DFT results

compound  space group  system  method  result
ordered Mg0.5Hg0.5Se  Pmn2_1  -  r2SCAN+rVV10  E_f -0.83 eV per atom
Sc2GeSe  R-3m  -  r2SCAN  1D u_rms(Sc) at 0 K 0.046 Å; 1D u_rms(Ge) at 0 K 0.039 Å; 1D u_rms(Se) at 0 K 0.040 Å
BiPtScO6  P42nm  at 600 K  r2SCAN  frequency at 50% cumulative lattice thermal conductivity for 100 nm grains 74 cm^-1; frequency at 90% cumulative lattice thermal conductivity for 100 nm grains 174 cm^-1
ReY3O7  C222_1  -  r2SCAN and HSE06  centre of the most intense infrared absorption band 311 cm^-1; integrated intensity of the strongest infrared absorption band 1866 km/mol; total infrared intensity 11810 km/mol; highest polar LO phonon frequency 813 cm^-1